## α-cristobalite SiO2(101) with 4.9 single silanols per nm², reaction O-H* + O-AlCl2* → (O)2AlCl* + HCl (later ligand exchange; following O-H* + AlCl3 → O-AlCl2* + HCl; the grafted Al is bonded to one O and one OH of the surface), 1.63 nm² cell
HSE06-D3(BJ)//r2SCAN+rVV10 results
remark: not checked against measurements
E_rxn to fully separated products: 1.50 eV
reaction energy to separated products at the most favourable site found: 1.41 eV
reaction energy with products still adsorbed: 1.26 eV
E_des of the gaseous product: 0.24 eV

## HfO2 (hafnium oxide) (space group #14), baddeleyite-type, a < b < c setting, β = 100°, relaxed (pure) shear on the (101)[010] slip system
DFT-r2SCAN results
normal strain ε_n across the shear plane at γ = 1.4%: 0.0 %
normal strain ε_n across the shear plane at γ = 3.5%: 0.1 %
normal strain ε_n across the shear plane at γ = 7%: 0.4 %
normal strain ε_n across the shear plane at γ = 10.5%: 0.8 %
normal strain ε_n across the shear plane at γ = 14%: 1.6 %
normal strain ε_n across the shear plane at γ = 15.8%: 2.3 %

## the reaction MoO2(C2H5)F* → MoO2F* + C2H5* on Mo(110)
RPBE//rev-vdW-DF2 results
remark: this method puts whole depositions too far uphill
surface reaction energy ΔE, each adsorbate in its own cell: -0.46 eV

## non-crystalline InGaZnO4 formed by cooling at 3 kelvin per picosecond, O atom (neighbours Ga at 1.83 Å (which has 4 O), Ga at 1.93 Å (5 O), Zn at 2.04 Å (4 O)), defect-free, melt-quenched sample 4, broadened by 1 eV, energy scale aligned to the experimental peak of ZnO
r2SCAN with half a core hole results
remark: such values missed their lab check; a learned potential made the glass
onset energy of the oxygen K-edge NEXAFS spectrum at the 0.25 Mb level: 532.43 eV
intensity-weighted mean energy of the O K-edge absorption (528–548 eV): 539.06 eV
O K-edge XAS peak position (1st of 4 peaks): 534.5 eV
O K-edge absorption peak energy (2nd of 4 peaks): 537.1 eV
E_peak (O K-edge absorption, peak 3 of 4): 540.0 eV
oxygen K-edge absorption peak energy (4th of 4 peaks): 545.0 eV

## clean Si(111)-2×2 with adatoms, band of the rock of SiH3 bonded to Si (2 modes per cell) at the reacting site after the step SiH4(g) → SiH3* + H* (at an adatom and the nearest rest atom (bare Si and bare Si)), 1.5 nm² cell
DFT-PBEsol results
remark: the product may have lower forms
intensity-weighted band center in the harmonic approximation: 487 cm^-1

## bare Ru(0001), FC6H4NH2 adsorbed, 1.01 nm² cell
RPBE//r2SCAN+rVV10 results
remark: not checked against measurements
molecular adsorption energy, E(surface + molecule) − E(surface) − E(molecule): -0.71 eV